Within DFT-LDA, a (001)-oriented surface of Ti<sub>6</sub>AuGa<sub>5</sub> in No. 71 (11.8 Å film) is found to have a work function Φ of 4.06 eV.
Cs<sub>2</sub>BaHg<sub>2</sub>S<sub>4</sub> in No. 12 was studied in PET-OMAD-S (machine-learned potential), where its cell volume per atom equals 31.0 Å³/atom.
monoclinic RuMoTa4C2N4 in Cm was studied in LAK, where its near-Fermi-level density of states (DOS, window half-width ≈ 0.4 eV) equals 0.397 states/eV per atom.
The point defect In<sub>Al</sub> (site 2 of 3) in Sr<sub>2</sub>AuAg<sub>3</sub>Al<sub>4</sub> in No. 21 (1 in 12) was studied in HSE, where its substitutional energy equals -0.15 eV.
A (010)-oriented surface of Co<sub>5</sub>PdNi<sub>6</sub> in No. 65 (10.4 Å film) was studied in r²SCAN, where its work function Φ equals 4.64 eV.
A (001)-oriented surface of Na<sub>4</sub>SnSe<sub>4</sub> in No. 114 (14.5 Å film) was studied in HSE12, where its IP equals 6.49 eV.
Co10NiPtAl4 in Imm2 was studied in GGA-PBEsol, where its computed energy gap equals 0.00 eV.
Within N12, O substituting for S (site 3 of 5) in Sn4S5SeTe2 in Pm (1 in 10) is found to have a near-Fermi-level density of states (DOS, window half-width ≈ 0.4 eV) of 0.252 states/eV per atom.
Within r²SCAN, the point defect Ag<sub>Pd</sub> in Na<sub>2</sub>PdH<sub>4</sub> in No. 139 (1 in 4) is found to have a lattice parameter a of 5.292 Å, a c-axis length of 6.496 Å, a doped-site bond distance d<sub>avg</sub>, averaged over the 4 nearest neighbours of 1.736 Å and a per-atom volume change ΔV/V<sub>0</sub> of 0.449 %.
LaPd<sub>4</sub>In<sub>2</sub> in No. 139 was studied in MACE-MPA-0 (machine-learned potential) (remark: without LO-TO splitting), where its ω<sub>max</sub>(Γ) equals 204 1/cm.
Within r2SCAN+rVV10, the neutral point defect Vac<sub>Br</sub> in TlGeF<sub>2</sub>Br in No. 2 (30-atom cell) is found to have a net μ<sub>spin</sub> per cell of 1 Bohr magnetons and a maximum local spin moment of 0.116 Bohr magnetons.
The point defect Ca<sub>Y</sub> in AlB2-type yttrium disilicide (1 in 8) was studied in r²SCAN, where its lattice parameter a equals 4.075 Å, its c-axis length equals 4.013 Å, its doped-site bond distance d<sub>avg</sub>, averaged over the 12 nearest neighbours equals 3.105 Å and its per-atom volume change ΔV/V<sub>0</sub> equals 0.520 %.